Simulation summary

Calculations on a neutral vacant Ge site (site 1 of 8) in ordered Sn₀.₃₇₅Si₀.₁₂₅Ge₀.₅ (Cm) (48-atom cell, from the pure elements) with HSE06 (remark: doubtful: it includes the strain energy of another functional's geometry) yield a defect formation energy of 3.13 eV. Calculations on neutral interstitial F in rubidium tellurate (Rb₂TeO₄) (I4/mmm) (35-atom cell, from the pure elements) with HSE06 (remark: doubtful: it includes the strain energy of another functional's geometry) yield a defect formation energy of 0.79 eV. With N12, we obtain for a neutral vacant P site (next to 7 Co and 2 Nb) in Nb₂Co₁₂P₇ (P6̄) (42-atom cell, from the pure elements) (remark: doubtful: it includes the strain energy of another functional's geometry) a defect formation energy of 4.45 eV. With r2SCAN+D3(BJ)-ATM+SOC, we obtain for a neutral vacant Cd site in Ca₅Cu₂Cd (I4/mcm) (32-atom cell, from the pure elements) (remark: doubtful: it includes the strain energy of another functional's geometry) a defect formation energy of 1.46 eV. Calculations on a neutral vacant Cr site in WMoCrC₃ (P3m1) (24-atom cell, from the pure elements) with PET-OMat-S (machine-learned potential) yield a defect formation energy of 5.44 eV. Calculations on a neutral vacant Fe site (site 1 of 3) in Fe₇Ir (I4/mmm) (32-atom cell, Fe-rich) with MACE-MPA-0 (machine-learned potential) yield a defect formation energy of 1.82 eV. Calculations on neutral P on the Ge site in CaRh₂GeP (I4mm) (25-atom cell, from the pure elements) with OFR2 (remark: doubtful: it includes the strain energy of another functional's geometry) yield a defect formation energy of -0.19 eV. With r2SCAN+rVV10, we obtain for a neutral vacant Al site (site 2 of 5) in Ru₂Co₂PtAl₅ (P4mm) (40-atom cell, from the pure elements) a defect formation energy of 4.41 eV. With PBEsol, we obtain for a neutral vacant P site (site 1 of 3) in ordered GaP₀.₇₅Sb₀.₂₅ (P3m1) (32-atom cell, from the pure elements) (remark: doubtful) a defect formation energy of 1.78 eV. With HSE06, we obtain for a neutral vacant Ta site in Hf₃TaRu₄ (P4/mmm) (32-atom cell, from the pure elements) (remark: doubtful: it includes the strain energy of another functional's geometry) a defect formation energy of 1.56 eV. Calculations on a neutral C vacancy (site 3 of 7) in Zr3Ta4C7 (P1) (42-atom cell, from the pure elements) with r2SCAN yield a defect formation energy of 0.77 eV. With r2SCAN+SOC, we obtain for a neutral Li vacancy in Li2BaAs2 (I4/mmm) (45-atom cell, from the pure elements) (remark: doubtful) a defect formation energy of 1.46 eV. Calculations on neutral Mn on the vanadium site (14-fold site) in V₃WMn₄ (Pmmm) (32-atom cell, from the pure elements) with MACE-MPA-0 (machine-learned potential) yield a defect formation energy of 0.81 eV. Calculations on a neutral vacant Ge site (4-fold site) in Sr₂Cu₄AlGe₃ (P4̄m2) (30-atom cell, from the pure elements) with r2SCAN yield a defect formation energy of 2.14 eV. With AM05, we obtain for a neutral vacant In site (site 3 of 3) in Au₄In₇Bi (P4̄3m) (24-atom cell, from the pure elements) (remark: doubtful: it includes the strain energy of another functional's geometry) a defect formation energy of 1.37 eV. With SevenNet-0 (machine-learned potential), we obtain for a neutral P vacancy (site 1 of 4) in InGa5P6 (Pmm2) (24-atom cell, from the pure elements) a defect formation energy of 2.51 eV.